At the r2SCAN level, the (100) surface of Nb$_{2}$PSe$_{2}$ (space group P2$_{1}$/m, monoclinic) shows a workfunction of 5.1 eV.

At the r2SCAN level, the (10$\bar{1}$8) surface of Zr$_{6}$Hf$_{2}$N (space group P$\bar{3}$m1, trigonal) shows a workfunction of 3.4 eV.

According to r2SCAN, the (001) surface of MoHf$_{4}$Ge$_{3}$ (space group I4/mcm, tetragonal) has a workfunction of 3.9 eV.

According to r2SCAN, the (11-1) surface of Fe2CoAl8 (space group C2/m) has a workfunction of 4.3 eV.

At the r2SCAN level, the (101) surface of NiHfGe (space group Pnma, orthorhombic) (no spin) shows a workfunction of 3.9 eV.

At the r2SCAN level, the (0001) surface of Sn$_{2}$Ti$_{4}$C$_{3}$ (space group P$\bar{3}$m1, trigonal) shows a workfunction of 5.0 eV.

At the r2SCAN level, the (100) surface of AlCu$_{4}$Ca (space group Cmmm, orthorhombic) shows a workfunction of 3.8 eV.

At the r2SCAN+rVV10 level, the (10$\bar{1}$0) surface of Bi$_{3}$Th$_{5}$ (space group P6$_{3}$/mcm, hexagonal) shows a workfunction of 3.7 eV.

According to r2SCAN, the (0001) surface of V$_{5}$B$_{12}$ (space group R$\bar{3}$m, rhombohedral) has a workfunction of 2.2 eV.

According to r2SCAN, the (31$\bar{1}$) surface of ZrSc$_{3}$P$_{4}$ (space group C2/m, monoclinic) has a workfunction of 3.9 eV.

At the r2SCAN+U level, the (010) surface of GeMoO$_{4}$ (space group Cmmm, orthorhombic) shows a workfunction of 5.3 eV.

At the r2SCAN level, the (101) surface of CuTiSi (space group Pnma, orthorhombic) shows a workfunction of 3.9 eV.

At the PBEsol level, the (211) surface of CsCl-type RuSi (space group Pm-3m) shows a workfunction of 4.9 eV.

At the r2SCAN level, the (210) surface of beta-brass (ZnCu) (space group Pm$\bar{3}$m, cubic) shows a workfunction of 4.5 eV.

According to r2SCAN, the (001) surface of InMgBa (space group P4/nmm, tetragonal) has a workfunction of 2.0 eV.

According to r2SCAN, the (102) surface of AlRuTm$_{2}$ (space group P4/mmm, tetragonal) has a workfunction of 3.4 eV.

At the r2SCAN level, the (02$\bar{2}$1) surface of rhombohedral B$_{13}$C$_{2}$ shows a workfunction of 5.0 eV.

According to r2SCAN+rVV10, the (010) surface of Cu2SnTe3 (space group Imm2) has a workfunction of 4.5 eV.

At the r2SCAN level, the (001) surface of FeTiGe$_{2}$ (space group Pbam, orthorhombic) shows a workfunction of 5.0 eV.

According to r2SCAN, the (110) surface of ZrAu (space group P4mm) has a workfunction of 4.0 eV.

At the r2SCAN level, the (10$\bar{1}$4) surface of Re$_{5}$ZrSc$_{2}$ (space group R$\bar{3}$m, rhombohedral) shows a workfunction of 3.6 eV.

At the r2SCAN level, the (116) surface of Pt$_{5}$TiSi (space group I4/mmm, tetragonal) shows a workfunction of 5.2 eV.

According to r2SCAN, the (001) surface of Tb2Ni2Zn (space group Immm) (no spin) has a workfunction of 2.6 eV.

According to r2SCAN, the (20$\bar{2}$1) surface of Cu$_{3}$Li (space group P6$_{3}$/mmc, hexagonal) has a workfunction of 3.8 eV.